Calculated properties

aqueous conversion of [VO(C2HO4)(C2H2O4)(OH)(H2O)2]⁺ (distorted octahedral, singlet, ligand bound by 2 carboxyl O, protonated at carboxyl O ×3) to [VO(C2HO4)(C2H2O4)(OH)(H2O)]⁺ (octahedral, singlet, ligand bound by 3 carboxyl O, protonated at carboxyl O ×3), balanced by liquid water; ligand, in any protonation state: oxalate
functional: LC-ωPBE-D3(BJ)/SMD//B3LYP-D4 with no outer waters
remark: not checked against measurements
standard Gibbs energy change at 25 °C: -1.4 kJ/mol